Calculated properties

| Compound | Space group | System | Functional | Remark | Result |
|---|---|---|---|---|---|
| Mn3Al5 | Cmmm | +0.75% biaxial strain in the (001) plane | PBEsol+DMFT | - | calculated bandgap energy 0.0 eV |
| KCdBiBr6 | P312, no. 149 | - | PBEsol | without LO-TO splitting | top zone-centre optical mode 159 cm⁻¹ |
| Fe4Pt5Ni | P4/mmm, no. 123 | - | PBEsol | - | net magnetization 1.4 μ_B/atom |
| BaSrMg2Si2 | P4mm | -3.6% uniaxial strain along [100] | r2SCAN | - | volume 27 Å3/atom |